| Formula | Space group | Case | observed | Method | Remark | Formation energy from the elements [eV per atom] |
|---|---|---|---|---|---|---|
| Y4In2O | No. 11 | - | - | DFT (PBEsol) | - | -1.20 |
| LaInAl | No. 187 | - | - | AM05 | doubtful: it includes the strain energy of another functional's geometry | -0.47 |
| IrCo2Ga | No. 216 | - | - | DFT (PBEsol) | - | -0.09 |
| YRhNiB2C | No. 119 | - | - | TM | doubtful: it includes the strain energy of another functional's geometry | -0.62 |
| Mn3Ge | No. 221 | - | - | HSE06 hybrid DFT | doubtful: it includes the strain energy of another functional's geometry | 0.52 |
| CsRbLa2O4 | No. 187 | - | - | r2SCAN+D4 | - | -2.85 |
| Hf3Zr2MnGaSb2 | No. 38 | - | - | PET-OMat-S (machine-learned potential) | - | -0.35 |
| Y3Au5 | No. 189 | - | - | HSE06 hybrid DFT | doubtful: it includes the strain energy of another functional's geometry | -0.84 |
| In2GaS4 | P21/m | - | - | rev-vdW-DF2 | - | -0.63 |
| CrRu5Si4 | No. 123 | - | - | PET-OMat-S (machine-learned potential) | not the ground state | -0.50 |
| HfTaSSe3 | No. 6 | 2D slab, 1 layer thick | - | HSE06+D3(BJ) | doubtful: it includes the strain energy of another functional's geometry | -1.09 |
| MgBi2 | No. 12 | - | - | HSE06 hybrid DFT | doubtful: it includes the strain energy of another functional's geometry | -0.06 |
| NiAg2Cu4 | No. 160 | - | - | HSE06 hybrid DFT | doubtful: it includes the strain energy of another functional's geometry | 0.16 |
| Lu3Ru2Ge3 | Cmcm | - | - | PET-OMAD-S (machine-learned potential) | - | -0.76 |
| NaO | Cmce | - | Na2O2 (P-62m): formation enthalpy -510.9 kJ/mol (298 K) | r2SCAN meta-GGA | - | -1.18 |
| Ag9Cu | No. 123 | - | - | MACE-MPA-0 (machine-learned potential) | - | 0.02 |
| Sc3Ru2Au | No. 123 | - | - | HSE06 hybrid DFT | doubtful: it includes the strain energy of another functional's geometry | -0.85 |
| SrMgAg5 | No. 119 | - | - | HSE06 hybrid DFT | doubtful: it includes the strain energy of another functional's geometry | -0.20 |
| SiC2N4 | No. 224 | - | - | PET-MAD-S 1.6 (machine-learned potential) | - | -0.27 |
| Fe6ZrGe4 | R-3m | - | - | r2SCAN meta-GGA | not the ground state | -0.22 |
| DyAl2Si2 | No. 164 | - | - | DFT (PBEsol) | not the ground state | -0.42 |
| AgC2S2O6F6 | No. 2 | 2D slab, 1 layer thick | - | SevenNet-0 (machine-learned potential) | doubtful: it includes the strain energy of another functional's geometry | -1.24 |
| Mn4BrClI10 | No. 44 | - | - | r2SCAN+rVV10 | - | -0.90 |
| La2AgSi3 | No. 187 | - | - | r2SCAN+SOC | doubtful: it includes the strain energy of another functional's geometry | -0.66 |